According to rev-vdW-DF2, AlGeS3 in P-31m has a volume of 20.3 Å³ per atom.
According to PBEsol+DMFT, substitutional vanadium on the Al site in full-Heusler AlFeCo2 (doped with 12.5% vanadium) has a largest lasting moment of a d shell in the paramagnet of 2.538 μB and a largest instantaneous moment of a d shell of 2.750 μB.
At the PBEsol level, the (100) TiIn2O3 surface in Pnma (thickness t = 12.0 Å) shows an ionization potential of 4.71 eV.
According to MS0, a neutral Te antisite on the S site (site 2 of 7) in VW3S7Te in P3m1 (36-atom supercell, referenced to the pure elements) (remark: doubtful: it includes the strain energy of another functional's geometry) has a defect formation energy of 1.41 eV.
According to HSE03+SOC, CoIrLaP2 in I-4m2 has a density of states within about 0.4 eV of the Fermi level of 0.366 states/eV per atom.
At the N12 level, substitutional N on the O site (3-fold site) in orthorhombic CuGeO3 (sublattice concentration 1/18) (remark: not the ground state) shows a calculated gap between filled and empty levels of 0.000 eV.
According to HSE06, a free-standing 2D crystal of ScGeBiTe4 in R3m (1L) has a calculated band gap of 1.28 eV.
According to r2SCAN, substitutional P on the S site (next to 3 In and 1 Mg) in In4MnMgS8 in R3m (sublattice concentration 1/16) (remark: not the ground state) has a calculated widest gap near the Fermi level of 0.238 eV and a calculated gap between filled and empty levels of 0.000 eV.
According to PBEsol, Ti substituting for Mo in MoIr3 in P63/mmc (1 in 6) has a substitution energy of -1.83 eV.
At the GW (G0W0 from r2SCAN) level, the (10-10) hexagonal BaBr2 surface (thickness t = 14.6 Å) shows a calculated band gap of 6.53 eV.
At the r2SCAN level, the neutral O interstitial in Tl3Lu5 in P63/mcm (32-atom supercell, Tl-rich conditions) shows a defect formation energy of -5.86 eV.
According to optB88-vdW, HgFr4AsP in P21/m (remark: doubtful: the gap is so narrow that the bands may be crossed or inverted) has a calculated band gap of 0.09 eV.
At the r2SCAN+rVV10 level, a neutral vacancy on the S sublattice in SnAlS2 in R-3m (28-atom supercell, referenced to the pure elements) (remark: doubtful: it includes the strain energy of another functional's geometry) shows a defect formation energy of 1.57 eV.
According to PBEsol, Ag2NaCl3 in I4/mmm has a shear modulus (Hill average) of 11.52 GPa, a Young's modulus (Hill average) of 31.90 GPa, an elastic constant C11 of 58.33 GPa, an elastic constant C12 of 43.25 GPa, an elastic constant C13 of 34.42 GPa and an elastic constant C33 of 74.33 GPa.
According to LDA, the (11-20) Al6CuNiPt2 surface in P3m1 (thickness t = 6.2 Å) has a density of states within about 0.2 eV of the Fermi level of 0.405 states/eV per atom.
At the r2SCAN level, In8Al2As8BiSb in Pm shows a volume of 29.0 Å³ per atom.
According to PBEsol, Zn6Sb3AsO12 in Pc has a shear modulus (Hill average) of 15.10 GPa, a Young's modulus (Hill average) of 35.77 GPa, a highest zone-centre vibration of the computed cell of 734.0 cm⁻¹, an energy of mixing from Zn3As2O6 and Zn3Sb2O6 in the P21/c structure of 1.806 meV/atom, a Poisson's ratio (Hill average) of 0.185 and a longitudinal speed of sound in a polycrystal of 2.826 km/s.
At the r2SCAN level, the (11-20) ordered Mg0.4Zn0.6Se0.8Te0.2 surface in R3m (thickness t = 8.2 Å) shows an ionization potential of 6.04 eV.
According to r2SCAN, Nb2Al in I4/mcm has a density of states within about 0.4 eV of the Fermi level of 0.661 states/eV per atom.
At the HSE06 level, the (110) PbZrO4 surface in I41md (thickness t = 9.8 Å) shows an electron affinity of 5.97 eV.
According to HSE06, the (001) V2Ti3N4 surface in C2/m (thickness t = 18.6 Å) (remark: doubtful: it includes the strain energy of another functional's geometry) has a surface energy of 2.79 J/m².
According to PBEsol, BiSeI in Pnma has a calculated widest gap near the Fermi level of 1.422 eV and a calculated gap between filled and empty levels of 1.422 eV. Measurements on BiSeI (Pnma) find an optical gap of 1.28 eV (optical absorption).
According to LDA, a neutral vacancy on the Se sublattice (site 3 of 3) in La8Ge3Se5 in R-3m (32-site supercell) has a density of states within about 0.4 eV of the Fermi level of 0.415 states/eV per atom.
According to HSE06, Ta substituting for Sn in Cu2ZnSnS4 in I-42m (1 in 4) (remark: doubtful: the moment doesn't fit the electron count, so bands are partly filled on this k-mesh) has a calculated widest gap near the Fermi level of 0.611 eV, a calculated gap between filled and empty levels of 0.000 eV, a net spin moment of the cell of 0.751 μB and a largest spin moment on one atom of 0.507 μB.